We ran HSE06 on the (11-1) surface plane of dolerophanite (Cu2O(SO4)) (terminated by a half layer of Cu, with O, O, S and CuO2 beneath, from the bulk band edges) and found that its CBM depth below vacuum is 4.5 eV.
When the (010) surface plane of Rh2O3(II) (O-terminated, with 2 O beneath, from the bulk band edges) is calculated with r2SCAN, the CBM depth below vacuum is 5.2 eV.
We ran HSE06 on the (100) surface plane of Cs2CuF6 (space group #139) (terminated by 2 F, with Cs2CuF2 beneath, from the bulk band edges) and found that its CBM depth below vacuum is 7.7 eV.
When the (11-20) surface plane of Ba3LaIrO6 (space group #167) (terminated by 2 Ba, with 2 O beneath, from the bulk band edges) is calculated with r2SCAN, the CBM depth below vacuum is 0.2 eV.
When the (10-11) surface of KPrS2 (space group R-3m) (ending in half a plane of K over S, from the bulk band edges) is calculated with HSE06 (remark: 4f levels left out), the CBM depth below vacuum is 2.1 eV.
When the (11-20) surface of BaZnSiO4 (space group P63) (ending in half a plane of Ba over O, from the bulk band edges) is calculated with HSE06, the CBM depth below vacuum is 0.5 eV.
We ran HSE06 on the (010) surface of Bi2Mo3O12 (space group P21/c) (ending in O over 5 O, from the bulk band edges) and found that its CBM depth below vacuum is 4.4 eV.
When the (10-11) surface plane of ScCrN2 (space group #166) (terminated by a half layer of N, with a half layer of Cr, a half layer of N and Sc beneath, from the bulk band edges) is calculated with HSE06, the CBM depth below vacuum is 3.0 eV.
We ran r2SCAN+U on the (01-12) surface plane of NiMnF6 (space group #148) (F-terminated, with 2 F beneath, from the bulk band edges) and found that its CBM depth below vacuum is 6.9 eV.
When the (011) surface of Sn2P2S6 (space group P21/c) (ending in SnS over 2 S, from the bulk band edges) is calculated with HSE06, the CBM depth below vacuum is 3.8 eV.
When the (100) surface plane of C3H8Cl5N2NaO2Os (space group #2) (terminated by Cl (out of H2ClO), with H2O (out of H2ClO) and Cl beneath, from the bulk band edges) is calculated with HSE06, the CBM depth below vacuum is 5.4 eV.
We ran HSE06 on the (01-15) surface plane of ZnCr2SnO6 (space group #146) (O-terminated, with Zn beneath, from the bulk band edges) and found that its CBM depth below vacuum is 3.0 eV.
We ran HSE06 on the (110) surface of beta-Mn2V2O7 (space group C2/m) (ending in O over O and Mn, from the bulk band edges) and found that its CBM depth below vacuum is 4.5 eV. When Mn2V2O7 (phase not stated) is measured, the electron affinity is 3.9 eV (intrinsically n-doped film, UPS and optical gap).
We ran HSE06 on the (10-12) surface plane of YAl3Cl12 (space group #151) (Cl-terminated, with 2 Cl beneath, from the bulk band edges) and found that its CBM depth below vacuum is 3.5 eV.
We ran r2SCAN on the (010) surface of CsUO2(SeO3)Cl (space group P21/c) (ending in Cl over O, O, USe, 2 O and O, from the bulk band edges) and found that its CBM depth below vacuum is 6.3 eV.
When the (101) surface plane of HfTi2Ni4Sb4 (space group #121) (Ni-terminated, with TiSb beneath, from the bulk band edges) is calculated with HSE06, the CBM depth below vacuum is 3.8 eV.